Calculated properties

clean (111) surface of iridium, C atom (bonded to 3 H and C; C-C 1.52 Å; 2.9 Å above the adsorbate-free surface's top heavy atom) of intact adsorbed AlEt3, at a coverage of 0.98/nm² by r2SCAN on r2SCAN+rVV10 geometries (remark: partly dissociated, with a bond stretched by over 18%) → Bader atomic charge q(C) in the electronic ground state -0.01 e, Bader charge on C in the core-hole state, including the charge of the hole -1.12 e, ΔN_Bader of the adsorbate (core-hole state minus ground state, overestimates charge transfer) 0.52
SiPh(OMe)3 adsorbed on dried amorphous SiO2, with strained, exposed Si and 1.4 free OH per nm², coverage 0.69 per nm², reacted: split into SiC8H11O2 (on O) and CH3O (on Si), 1 Si-O bond opened by RPBE-D3//r2SCAN+rVV10 (remark: the same calculation in r2SCAN+rVV10 missed its lab check; one small patch, and a learned potential made the glass; the surface is metastable, as it has a lower form; other products may be lower) → ΔE_ads, reactive, from the gas phase (exothermic < 0) -1.83 eV
Ge (germanium), substitutional Ti atom, net spin moment: 0 μB for charge 0, 1 μB for charge -1 by DD-r2SCAN (remark: such values missed their lab check) → photon energy of vertical emission on electron capture at charge 0, if radiative 0.25 eV, vertical photoionization energy for electron emission from charge state -1 0.31 eV, vertical photoluminescence energy for hole capture at charge -1 0.40 eV, vertical hole photoionization energy of the defect in charge state 0 0.46 eV
O2 on S's site in free-standing monolayer 1T-SnS2 by r2SCAN+rVV10 (remark: a lower bound, as the guest's own compounds aren't counted; not checked against measurements) → formation energy at q = 0 under tin-rich conditions with O2 gas as the oxygen source -3.14 eV, formation energy at q = 0 under sulfur-rich conditions with O2 gas as the oxygen source -2.45 eV
amorphous indium gallium zinc oxide with an atomic ratio of In:Ga:Zn = 1:1:2, O atom (bonded to 2 In and 2 Zn; to 2 In and 1 Zn without the defect; 3.69 Å from the defect) at an O vacancy holding two H (charge +2; as one H on metal and a hydroxyl; the missing O was bonded to 2 In and 2 Zn; nearest metals In at 2.0 Å, Zn at 2.5 Å, In at 2.8 Å, Zn at 3.1 Å and Zn at 3.5 Å) by HSE06 on r2SCAN geometries (remark: such values missed their lab check; a learned potential made the glass) → nuclear quadrupole coupling constant C_Q of ¹⁷O 2.48 MHz
the aqueous equilibrium [Ni(H2O)6]²⁺ + C2H6O7P2²⁻ ⇌ [Ni(C2H6O7P2)(H2O)4] + 2 H2O, ligand, in any protonation state: 1-hydroxyethane-1,1-diphosphonate by ωB97M-V/SMD//B3LYP-D4 with 12 explicit outer waters (remark: this method missed its lab check; the method's mean absolute error on like measurements is 1.8 log units) → base-10 logarithm of the binding constant K at 25 °C 7.7, ΔG° of reaction at 25 °C -44.0 kJ mol⁻¹
amorphous Ta2O5 with 4.7 OH/nm², tricarbonyl(trimethylenemethane)ruthenium adsorbed on a full inhibitor layer of trimethoxy(propyl)silane (bound by Si(nPr)(OMe)3 + H* → SiC5H13O2* + CH4O; 1.6 per nm²), less one molecule per cell,, in-plane cell area 1.27 nm² by ωB97M-V//r2SCAN+rVV10 (remark: not checked against measurements; one patch of a glass that a learned potential made; the slab has a lower form) → energy change on adsorption of the intact molecule (negative if bound) -0.76 eV
the aqueous reaction SiF2(OSiH3)2 + H3PO4 → SiF2(OSiH3)(OP(O)(OH)2) + SiH3(OH), undissociated molecules at 1 mol/L in pure water, no explicit solvent by PBE0-D3(BJ)/SMD//B3LYP-D4 (remark: checked against only a few measurements) → free energy of reaction ΔG_r (T = 25 °C) 22.9 kJ mol⁻¹
amorphous In-Ga mixed oxide with a molar In-to-Ga ratio of 2:1, O atom (bonded to 2 In and 1 Ga; 2.61 Å from the defect) at interstitial H (charge +1; as a hydroxyl; nearest metals Ga at 2.3 Å, Ga at 2.5 Å, In at 2.7 Å, In at 3.1 Å and In at 3.3 Å) by r2SCAN meta-GGA (remark: such values missed their lab check; a learned potential made the glass; includes a lasting rearrangement of the glass) → nuclear quadrupole coupling constant C_Q of ¹⁷O 3.70 MHz, η_Q 0.86
Ti_Al at the Σ3 (112)[1-10] STGB in CsCl-type NiAl, Al-site substitution, d = 1.3 Å from the GB plane, GB area per solute 0.80 nm² by r2SCAN meta-GGA (remark: not checked against measurements) → E_seg vs. substitutional solute in bulk NiAl (E_seg < 0: segregation favored) -0.01 eV
a-Al2O3 between two W(110) contacts (6.2 extra O/nm²), W atom (bonded to 1 O at 2.06 Å and 10 W at 2.69 to 3.25 Å; bonded to the added O; 4.4 Å into the electrode from the electrode's outer plane) at interstitial O (3.3 Å into the electrode from the electrode's outer plane) in a stack by r2SCAN ΔSCF (remark: atoms' shifts narrowly missed their lab check; one small model of the interface; the stack has a lower, rebuilt form) → W 4f7/2 core-electron binding energy (CEBE) from the Fermi level, with one-line calibration to experiment 31.32 eV, W 4f XPS peak shift on the binding-energy scale, measured from the mean position inside the defect-free electrode 0.20 eV
polar o-Hf0.5Zr0.5O2 with 6.25% of the cations replaced by Al and 1.56% of the O sites left vacant as compensation, film orientation (111), +1% biaxial strain, Hf15Zr15Al2O63 simulation cell, one quasi-random structure by r2SCAN meta-GGA (remark: not checked against measurements) → calculated band-gap energy (counting any defect levels) 4.01 eV
hydroxylated monoclinic ZrO2(-111), with 4.5 bridging OH per nm², reaction O-H* + butanal → O-(butanal·H)*, 1.33 nm² cell, gas at 10 Pa by transition-state theory on ωB97M-V//r2SCAN+rVV10 (remark: r2SCAN+rVV10 missed its lab check on sticking probabilities; includes a rearrangement of the surface) → log10 of the rate constant from the adsorbed state in s⁻¹ at 250 °C 5.3
w-GaN:La with La at 16.7% of cation sites, film orientation (0001), -1% biaxial strain, Ga40La8N48 simulation cell, one quasi-random structure by DFT (PBEsol) (remark: not checked against measurements) → lattice constant a 3.283 Å, lattice constant c 5.369 Å
C on S's site in free-standing monolayer 1T-ZrS2 by dielectric-dependent range-separated hybrid r2SCAN (remark: the same atoms are lower as another defect; one charge is never the lowest in HSE06 (negative U); a charge is only barely stable; such values missed their lab check) → (0/1+) charge transition level above the VBM 1.29 eV, (0/1+) charge transition level below the CBM 1.57 eV, position of the +1/0 defect transition level relative to E_vac -6.22 eV
amorphous In-Ga mixed oxide with a molar In-to-Ga ratio of 1:1, In atom (bonded to 5 O; to 6 O without the defect; 2.72 Å from the defect) at interstitial H (charge +1; as a hydroxyl; nearest metals In at 2.7 Å, In at 2.7 Å, In at 2.7 Å, Ga at 3.0 Å and In at 3.3 Å) by LAK on r2SCAN geometries (remark: such values missed their lab check, which had only other elements; a learned potential made the glass) → quadrupole coupling constant C_Q of ¹¹⁵In 309 MHz
tetragonal P42/nmc ZrO2 with Sc substituting 3.12% of the cation sites and F substituting 1.56% of the anion sites, zero pressure, one Zr31ScO63F SQS by r2SCAN+rVV10 (remark: this method missed its lab check) → one third of the trace of the static dielectric tensor at fixed strain 50.0, lowest eigenvalue of the clamped static dielectric tensor 18.3, intermediate principal component of the static permittivity tensor (clamped) 63.4, greatest principal value of the static relative permittivity tensor at zero strain change 68.3
NbRuP in #62, r2SCAN-relaxed structure, b < a < c by LAK → average carrier speed at the Fermi level 3.26 ×10⁵ m/s
m-hafnium oxide, substitutional Fe impurity at the Hf site, net spin moment: 4 μB for charge 0, 5 μB for charge -1 by HSE06 hybrid DFT (remark: the spin is unsure; the host also self-traps holes; from an extrapolated curve; such barriers missed their lab check, and real ones can be far lower) → classical hole capture barrier at charge -1 from the configuration coordinate diagram 0.01 eV, Marcus activation energy for hole capture by the defect in charge state -1 0.03 eV
the gas-phase dissociative electron attachment e⁻ + SiHCl2I → SiCl2I + H⁻ by PBE0-D3(BJ)//ωB97X-D3(BJ) (remark: not checked against measurements) → thermochemical threshold at 0 K 2.96 eV
CoGa3 in P42/mnm, r2SCAN structure by r2SCAN meta-GGA → ballistic conductance per unit area across the (001) plane 0.239 ×10¹⁵ S/m², ballistic conductance per unit area across the (100) plane 0.219 ×10¹⁵ S/m², ballistic conductance per unit area across the (110) plane 0.205 ×10¹⁵ S/m², ballistic conductance per unit area across the (101) plane 0.216 ×10¹⁵ S/m², ballistic conductance per unit area across the (111) plane 0.218 ×10¹⁵ S/m²
amorphous Ga-Zn mixed oxide with a molar Ga-to-Zn ratio of 1:1, O atom (bonded to 1 Ga and 3 Zn at 1.87 to 2.08 Å), pristine, quenched model 1 by LAK on r2SCAN geometries (remark: such values missed their lab check; a learned potential made the glass) → nuclear quadrupole coupling constant C_Q of ¹⁷O 2.94 MHz
WC in P-6m2, free-standing 0.73 nm thick (11-20) film, 5 atomic layers by PBEsol on rescaled r2SCAN geometries (remark: functionals differ widely on its moments) → Fermi-level DOS per atom 0.444 states/(eV atom)
reaction MoCp(CO)2(NO)* → MoCp(CO)(NO)* + CO* on Mo(110) precovered with 11.4 H per nm², slab cell with a surface area of 1.75 nm² by harmonic transition-state theory on rev-vdW-DF2 (remark: this method missed its lab check on clean surfaces' barriers; an adsorbed state may be short-lived; the barrier may be too high, as the path starts above the reactants' lowest state; may be too fast, as any rise to the separated fragments isn't counted) → 200 °C forward rate constant, log10(k/s⁻¹) 0.9, 300 °C forward rate constant, log10(k/s⁻¹) 3.0, 400 °C forward rate constant, log10(k/s⁻¹) 4.5